Simulation summary

PET-OMAD-S (machine-learned potential) gives Au2AlBSe4 in #82 a lowest ω_opt(Γ) (< 0 if imaginary) of -25.57 1/cm.
DFT-r2SCAN predicts that Zr4CB3 in #10 has an average volume per atom of 14.3 Å^3/atom.
DFT-PBEsol predicts that Mg5HgO6 in #38 (remark: without LO-TO splitting) has a highest Γ-point phonon frequency of 625 1/cm.
DFT-r2SCAN predicts that Ga2B5As2Sb5 in #160 has a formation enthalpy of 0.29 eV atom⁻¹.
Experimentally, PtS2 (P-3m1) has a band gap of 0.95 eV (layer-type structure). MVS predicts that PtS2 in #227 has a calculated E_gap of 1.83 eV.
DFT-r2SCAN gives SnCd3SeTe3 in #160 (remark: doubtful: it includes the strain energy of another functional's geometry) a formation enthalpy of -0.41 eV atom⁻¹.
HSE06+D3(BJ) gives TiSnTaS6 in #156 a N(E) within ~0.2 eV of EF of 0.228 states/eV per atom.
r2SCAN0 predicts that Au2ZnSiS4 in Pmn21 (-1.2% biaxial strain in the (001) plane) has a calculated E_gap of 3.40 eV.
rev-vdW-DF2 predicts that Ti2WAl9 in #69 (remark: doubtful: it includes the strain energy of another functional's geometry) has a formation enthalpy of -0.33 eV atom⁻¹.
HSE12s gives PtMnSe4 in #10 (remark: not the ground state) a largest atomic spin magnetic moment of 4.074 μB.
HLE17 predicts that Ti6Ga2C in Fm-3m has a magnetic moment per atom of 0.71 μ_B/atom.
vdW-DF-C09 predicts that LuLaO2 in #166 has a N(E) within ~0.2 eV of EF of 0.211 states/eV per atom.